DFT results

Compound & Symmetry & Case & Theory & Remark & Result \\
\hline
amorphous InGaZnO$_4$ with 6.9 OH/nm² & - & band of the O-H stretch of OH bonded to Ga (one mode per cell) at the reacting site before the step O-Si(SiCl3)Cl2* + H2O → O-Si(SiCl3)Cl(OH)* + HCl (earlier: Si2Cl6 binds at O-H and loses Cl as HCl; SiCl3 = trichlorosilyl), 1.2 nm² cell & r2SCAN+rVV10 & such values missed their lab check in r2SCAN+rVV10; one small patch, and a learned potential made the glass & harmonic wavenumber 3793 cm-1; anharmonic wavenumber (Morse estimate) 3607 cm-1; harmonic wavenumber with D in place of H 2762 cm-1 \\
α-cristobalite SiO2(101) with 4.9 single silanols per nm² & - & band of the bend of OH bonded to Si (mixed with the Si-O stretch of OH bonded to Si; motion of the slab's own bonds; 3 modes per cell) at the reacting site before the step O-H* + Si(nPr)(OMe)3 → O-Si(OMe)3* + C3H8, 1.6 nm² cell & r2SCAN+rVV10 & such values missed their lab check in r2SCAN+rVV10 & harmonic wavenumber (intensity-weighted mean) 983 cm-1 \\
H-terminated Si(110) (apart from the reaction site) & - & band of the bend of SiH bonded to three Si (4 modes per cell) beside the reacting site before the step Ge2H6(g) → GeH3* + GeH3* (at two bonded surface atoms (bare Si and bare Ge)), 1.3 nm² cell & r2SCAN+rVV10 & - & harmonic wavenumber (intensity-weighted mean) 626 cm-1; harmonic wavenumber with D in place of H 468 cm-1 \\
uncovered (111) face of iridium & - & band of the up-and-down vibration of H bonded to three Ir (mixed with the in-plane vibration of H bonded to three Ir; one mode per cell) at the reacting site before the step SiH3* → SiH2* + H* (earlier: SiH4 dissociates at its bond to H), 1.0 nm² cell & rev-vdW-DF2 & such values missed their lab check in r2SCAN+rVV10; one H had left the Si atom beforehand, which the equation doesn't show & harmonic wavenumber 1294 cm-1 \\
hexagonal La$_2$O$_3$ & - & N$_{\mathrm{O}}$, charge -1, at a 4-fold site of O, C3v symmetry, local vibrational mode: the only one, 2-fold degenerate & HSE06 at r2SCAN's lattice & its lab check passed, but had no case like this; may lie within the host's longitudinal optical band & harmonic wavenumber 566 cm-1 \\
theta-Al$_2$O$_3$ & - & Si$_{\mathrm{Al}}$-Si$_{\mathrm{Al}}$, charge -2, Cs symmetry, local vibrational mode: the only one, mainly a stretch of O-Si & r²SCAN & its lab check passed, but had no case like this; may lie within the host's longitudinal optical band & harmonic wavenumber 1005 cm-1; harmonic wavenumber (³⁰Si in place of ²⁸Si at both of the defect's Si) 1000 cm-1; harmonic wavenumber (¹⁸O in place of ¹⁶O at an O 1.63 Å from the defect's Si) 980 cm-1 \\
bare Mo(110) & - & band of the antisymmetric deformation of CH3 bonded to three Mo (mixed with the umbrella of CH3 bonded to three Mo; the lower in wavenumber of 2 such; one mode per cell) at the reacting site after the step OMe* → O* + CH3* (earlier: OMe is adsorbed alone), 1.1 nm² cell & r2SCAN+rVV10 & such values missed their lab check in r2SCAN+rVV10; the product may have lower forms & harmonic wavenumber 1266 cm-1; harmonic wavenumber with D in place of H 920 cm-1 \\
uncovered (0001) face of ruthenium & - & band of the antisymmetric stretch of H bonded to B and Ru (mixed with the symmetric stretch of H bonded to B and Ru; the lower in wavenumber of 2 such; one mode per cell) at the reacting site after the step BH3 → BH2* + H*, 1.0 nm² cell & r2SCAN+rVV10 & such values missed their lab check in r2SCAN+rVV10; the product may have lower forms & harmonic wavenumber 823 cm-1; harmonic wavenumber with D in place of H 620 cm-1 \\
bixbyite In$_2$O$_3$ & Ia-3 & Mo$_{\mathrm{In}}$-O$_{\mathrm{i}}$, charge +1, C1 symmetry, local vibrational mode: the 3rd highest of 6, mostly of atoms other than the defect's O & RPBE at r2SCAN's lattice & its lab check passed, but had no case like this & harmonic wavenumber 670 cm-1 \\
β-Si$_3$N$_4$(0001) with 6.0 NH$_2$/nm² and 6.0 NH/nm² & - & band of the Si-N stretch of NH2 bonded to Si (one mode per cell) at the reacting site after the step N-H* + N-HfCl3* → (N)2HfCl2* + HCl (earlier: HfCl4 binds at N-H and loses Cl as HCl), 1.5 nm² cell & r2SCAN+rVV10 & such values missed their lab check in r2SCAN+rVV10; the product may have lower forms & harmonic wavenumber 904 cm-1; harmonic wavenumber with D in place of H 848 cm-1 \\
zincblende InP & - & B$_{\mathrm{In}}$-H$_{\mathrm{i}}$, charge +1, C3v symmetry, local vibrational mode: the 2nd highest of 10, 2-fold degenerate & HSE06 at r2SCAN's lattice & - & harmonic wavenumber (64-site cell, one k-point) 653 cm-1 \\
uncovered (111) face of rhodium & - & band of the antisymmetric Ti-Cl stretch of Cl bonded to Rh and Ti (one mode per cell) at the reacting site after the step TiCl4 → TiCl3* + Cl*, 1.0 nm² cell & PBEsol & such values missed their lab check in r2SCAN+rVV10; the product may have lower forms & harmonic wavenumber 365 cm-1 \\
HfSiO4 & I41/amd & Al on Si's site next to Si on Hf's site, charge -2, C1 symmetry, local vibrational mode: the highest of 2, in a phonon gap & RPBE at r2SCAN's lattice & its lab check passed, but had no case like this & harmonic wavenumber 827 cm-1 \\
w-AlN & - & N$_{\mathrm{Al}}$, charge +3, Cs symmetry, local vibrational mode: the 2nd highest of 2 & HSE06 at r2SCAN's lattice & - & harmonic wavenumber 1053 cm-1 \\
GaN(10-10) with all Ga on-top sites singly occupied by NH$_2$ and all N on-top sites by H & - & band of the antisymmetric C-H stretch of CH3 bonded to Si (6 modes per cell) at the reacting site after the step N-H* + SiMe3(NMe2) → N-SiMe3* + HNMe2, 1.0 nm² cell & r2SCAN+rVV10 & the product may have lower forms & harmonic wavenumber (intensity-weighted mean) 3093 cm-1; anharmonic wavenumber (Morse estimate) 2966 cm-1; harmonic wavenumber with D in place of H 2287 cm-1 \\
pristine m-ZrO$_2$(-111) surface & - & band of the rock of CH3 bonded to N (the highest in wavenumber of 3 such; one mode per cell) at the reacting site after the step SiMe3(NMe2) → SiMe3* + NMe2*, 1.3 nm² cell & r2SCAN+rVV10 & such values missed their lab check in r2SCAN+rVV10; the product may have lower forms & harmonic wavenumber 1204 cm-1 \\